First-principles data

Y2C3 (I-43d) | PBEsol | density of states within about 0.4 eV of the Fermi energy 0.358 states/eV per atom
cubic Au3V (Pm-3m), two-up, two-down spin sequence | PBEsol+SOC | density of states within about 0.4 eV of the Fermi energy 1.234 states/eV per atom | maximum spin magnetic moment on a single atom 2.378 μB | maximum magnitude of the site-projected orbital moment 0.021 μB | ΔE vs. the state converged from a ferromagnetic initial guess 144.4 meV per V atom
HfSnSe2Te2 (Pm), -3% biaxial strain in the (001) plane, other dimensions held | SCAN | density of states within about 0.4 eV of the Fermi energy 0.254 states/eV per atom
orthorhombic NiPtSi4 (P21212), constrained to the NiPtGe4 lattice | SCAN | density of states within about 0.4 eV of the Fermi energy 0.379 states/eV per atom
trigonal BaLuO8P2 (P-3m1), pressurized to 4 GPa | r2SCAN | density of states within about 0.4 eV of the Fermi energy 0.752 states/eV per atom
monoclinic C3N2Ti6 (C2/m), -3% (010) biaxial strain | optPBE-vdW | density of states within about 0.4 eV of the Fermi energy 0.356 states/eV per atom | energy difference ΔE with respect to the unstrained lattice 30.90 meV atom⁻¹ | avg. in-plane stress (+ = tension) -15.55 GPa
rhombohedral O8Pd3 (R-3) | PBEsol | density of states within about 0.4 eV of the Fermi energy 0.516 states/eV per atom
triclinic BiGaTe2 (P-1) | LDA | density of states within about 0.4 eV of the Fermi energy 0.352 states/eV per atom
tetragonal AuMg3Rh4 (I41/amd), pressurized to 7.5 GPa | PBEsol | density of states within about 0.4 eV of the Fermi energy 0.800 states/eV per atom
SrMgNiPdSi2 (P21/m) | MS-PBEl | density of states within about 0.4 eV of the Fermi energy 0.422 states/eV per atom
Ruddlesden–Popper O7Sr3V2, +2.4% axial strain in the [100] direction | PBEsol | density of states within about 0.4 eV of the Fermi energy 0.315 states/eV per atom | maximum spin magnetic moment on a single atom 0.010 μB | near-E_F spin polarization 1.84 %
tetragonal Cu9Pd2Pt (P4/mmm) | PBEsol | density of states within about 0.4 eV of the Fermi energy 0.406 states/eV per atom